Calculated properties

| compound | symmetry | case | theory | remark | result | measured |
|---|---|---|---|---|---|---|
| SnHfCl₈ | P2 | - | LDA | doubtful | hole mass (harmonic mean over directions) 1.542 m_e | - |
| PtFe₇ | Im3̄m | - | MACE-MPA-0 (machine-learned potential) | - | shear modulus (Hill average) 80.35 GPa; Young's modulus (Hill average) 213.6 GPa; elastic constant C11 259.9 GPa; elastic constant C12 182.7 GPa; elastic constant C44 130.7 GPa; Poisson's ratio (Hill average) 0.329 | - |
| Sn₂Cs₂Cl₃Br₃ | Pmm2 | - | r²SCAN | - | hole mass (harmonic mean over directions) 0.131 m_e | - |
| Zr₃La₄O₁₂ | R3̄ | - | HSE06 | - | calculated smallest direct gap 5.477 eV | - |
| YTiO₃ | P3m1 | under an applied pressure of 5 GPa | LDA | - | calculated band gap 0.0 eV | YTiO3 (orthorhombic perovskite, Pnma) at ambient pressure: band gap = 1.0 eV (Mott gap) |
| Gd2MnCoPb2 | P-4m2 | - | LDA (VWN) | - | density of states at the Fermi level 1.023 states/eV per atom; spin polarisation near the Fermi level 19.68 %; largest spin moment on one atom 6.956 μB | - |
| NbMo3S4Se4 | P3m1 | - | GFN1-xTB (tight binding) | - | density of states within about 0.4 eV of the Fermi level 0.255 states/eV per atom; shear modulus (Hill average) 21.19 GPa; Young's modulus (Hill average) 55.79 GPa; elastic constant C11 133.9 GPa; elastic constant C12 31.47 GPa; elastic constant C13 11.22 GPa | - |
| BSb | - | 2D sheet | revPBE+D3(BJ) | - | mean in-plane Young's modulus of the sheet 90.47 N/m | - |